Simulation summary

CaZn2Sb2 [P-3m1], +1.5% biaxial strain in the (0001) plane
functional: DFT-LDA
εzz (z normal to the (0001) plane): -1.120 %

Ga2AlN3 [P3m1], +1% biaxial strain in the (0001) plane
functional: DFT (PBEsol)
εzz (z normal to the (0001) plane): -0.412 %

Bi3 Ge1 Sb1 Te7 [P3m1, No. 156], +2.4% biaxial strain in the (0001) plane
functional: r2SCAN+rVV10
εzz (z normal to the (0001) plane): -2.752 %

Ge2 Sb1 Sc1 Te5 [P3m1, No. 156], -0.5% biaxial strain in the (0001) plane
functional: rev-vdW-DF2
εzz (z normal to the (0001) plane): 0.416 %

Fe3 Y1 [R-3m, No. 166], -2% biaxial strain in the (0001) plane
functional: DFT (PBEsol)
εzz (z normal to the (0001) plane): 1.522 %

Cd1 Pb1 Te2 [R-3m, No. 166], +0.5% biaxial strain in the (0001) plane
functional: DFT (PBE)
εzz (z normal to the (0001) plane): -0.524 %

wurtzite boron arsenide [P6₃mc, No. 186], +2% biaxial strain in the (0001) plane
functional: DFT (PBE)
εzz (z normal to the (0001) plane): -0.237 %

anti-CdI2-type dititanium oxide, +0.5% biaxial strain in the (0001) plane
functional: DFT (PBEsol)
εzz (z normal to the (0001) plane): -0.355 %

S4 Se4 Sn3 Ti1 [P3m1, No. 156], -0.75% biaxial strain in the (0001) plane
functional: PBE+D3(BJ)
εzz (z normal to the (0001) plane): 0.564 %

VAsCl [P3m1], +1% biaxial strain in the (0001) plane
functional: PBE+D3(BJ)
εzz (z normal to the (0001) plane): -0.689 %

Co2 Cu4 Pt1 [R3m, No. 160], -2.4% biaxial strain in the (0001) plane
functional: DFT (PBEsol)
εzz (z normal to the (0001) plane): 1.829 %

Ga1 In2 O6 Sc1 [R3, No. 146], +3% biaxial strain in the (0001) plane
functional: DFT (PBE)
εzz (z normal to the (0001) plane): -2.545 %

zinc orthotellurate [R3, No. 146], -2.4% biaxial strain in the (0001) plane
functional: DFT (PBEsol)
εzz (z normal to the (0001) plane): 2.278 %

GaAlP2 [R3m], +3% biaxial strain in the (0001) plane
functional: DFT (PBEsol)
εzz (z normal to the (0001) plane): -1.451 %

Mo1 N2 V1 [P6₃/mmc, No. 194], +1.6% biaxial strain in the (0001) plane
functional: DFT (PBE)
εzz (z normal to the (0001) plane): -0.671 %

Zr2NbO6 [P-3m1], +3% biaxial strain in the (0001) plane
functional: DFT (PBE)
εzz (z normal to the (0001) plane): -3.760 %

Co6 Ge3 Mg1 Si3 [P-6m2, No. 187], +2.4% biaxial strain in the (0001) plane
functional: DFT (PBE)
εzz (z normal to the (0001) plane): -0.875 %

MgZnSn2O6 [R3], -2% biaxial strain in the (0001) plane
functional: DFT (PBEsol)
εzz (z normal to the (0001) plane): 1.737 %

wurtzite beryllium telluride [P6₃mc, No. 186], -1.2% biaxial strain in the (0001) plane
functional: DFT (PBE)
εzz (z normal to the (0001) plane): 0.383 %

In5P4Sb [R3m], -2% biaxial strain in the (0001) plane
functional: DFT (PBEsol)
εzz (z normal to the (0001) plane): 1.259 %

Co3 Rh1 Si4 [R3, No. 146], +1.6% biaxial strain in the (0001) plane
functional: DFT (PBE)
εzz (z normal to the (0001) plane): -1.196 %

Cr1 Hf1 N3 Ti1 [P3m1, No. 156], +1% biaxial strain in the (0001) plane
functional: DFT (PBE)
εzz (z normal to the (0001) plane): -0.903 %

LiNbO3-type manganese titanate, +3% biaxial strain in the (0001) plane
functional: r2SCAN meta-GGA
εzz (z normal to the (0001) plane): -2.563 %

Al4 As3 Sb1 [R3m, No. 160], -2% biaxial strain in the (0001) plane
functional: DFT (PBE)
εzz (z normal to the (0001) plane): 1.014 %